Computed values

[rev-vdW-DF2] clean (-111) surface of monoclinic HfO2, ordered monolayer of the carboxylic acid C13H23F3O2 (R-COOH → RCOO* + H*, R = 12,12,12-trifluorododecyl, H* on a surface anion), 2.29 molecules per nm², 1 per cell (remark: this kind of calculation missed its lab check; such changes were mostly too negative): work function shift relative to the uncoated surface, from the vacuum potential step in the absence of band bending = -1.16 eV
[r2SCAN] low-density amorphous structure of InGaZnO4 at 4.75 grams per cubic centimetre, O atom (bonded to 2 In and 1 Ga at 1.81 to 2.37 Å), defect-free, quenched sample 2 (remark: such values missed their lab check; a learned potential made the glass): ¹⁷O QCC (C_Q) = -4.24 MHz, quadrupolar asymmetry = 0.86
[r2SCAN+rVV10] methylated amorphous SiO2 (a model of SiOCH), with 2.8 Si-CH3 and 1.4 OH per nm², HCOOH adsorbed, 1.45 nm² cell (remark: not checked against measurements; one patch of a glass that a learned potential made; the slab may have a lower form): molecular adsorption energy (negative if bound) = -0.79 eV
[rev-vdW-DF2] Ru(10-15) with adsorbed CH3C(O)NCH2 (remark: this method missed its lab check on binding energies): harmonic free energy of adsorption at 10 Pa and 200 °C = -1.81 eV, harmonic free energy of adsorption at 10 Pa and 300 °C = -1.53 eV, harmonic free energy of adsorption at 10 Pa and 400 °C = -1.24 eV
[RPBE//rev-vdW-DF2] Mo(OH)Cl4(a) → MoOCl4(a) + H(a) on the Mo(110) facet (remark: further bonds break past the saddle): barrier height from the adsorbed reactant to the transition state = 0.85 eV
[transition-state theory on rev-vdW-DF2//r2SCAN+rVV10] a-Al2O3 with an OH site density of 7.2 sites/nm², reaction [C2H5O]* + MoOCl4 → Cl* + [C2H5O]MoOCl3 at a full inhibitor layer of ethanol (bound by EtOH + OH* → C2H5O* + H2O; 5.4 per nm²), less one molecule per cell,, 1.11 nm² cell, gas at 10 Pa (remark: not checked against measurements; in the adsorbed product the ligand only bridges to the surface; one patch of a glass that a learned potential made; the slab has a lower form; with estimated vibrations): Ea,des of the gaseous product at 400 °C (Arrhenius) = 0.86 eV, 400 °C desorption rate constant of the gaseous product, as log10(k/s⁻¹) = 12.4
[PBEsol] the Σ33 (225)[1-10] symmetric tilt grain boundary in diamond-cubic Si (remark: from thin grains and few k-points, so it can be tenths of an eV off): calculated gap energy Eg = 0.65 eV